Calculated properties

Ga on Si's site next to interstitial C in diamond cubic Si in Fd-3m was studied in HSE06, where its association energy (isolated defects minus complex) for (Ga_Si–C_i)⁰ formed from Ga_Si¹⁻ + C_i¹⁺ equals 0.83 eV and its association energy (isolated defects minus complex) for (Ga_Si–C_i)¹⁻ formed from Ga_Si¹⁻ + C_i⁰ equals 0.39 eV. The Al_Hf–Sr_Hf complex in ferroelectric orthorhombic hafnium dioxide was studied in HSE06 (remark: the host may rearrange around Al_Hf–Sr_Hf(+3); the host may rearrange around Al_Hf(+1); the host may rearrange around Sr_Hf(+2)), where its association energy (isolated defects minus complex) for (Al_Hf–Sr_Hf)³⁺ formed from Al_Hf¹⁺ + Sr_Hf²⁺ equals 0.82 eV. The P_Si–P_Si complex in 3C-carborundum was studied in HSE06, where its association energy (isolated defects minus complex) for (P_Si–P_Si)²⁺ formed from P_Si¹⁺ + P_Si¹⁺ equals -0.48 eV. Within HSE06, the Y_Zr–V_O complex in m-zirconium oxide (remark: the host may rearrange around Y_Zr(+1)) is found to have an association energy (isolated defects minus complex) for Fermi level at the host's own trapped hole's level of 0.19 eV.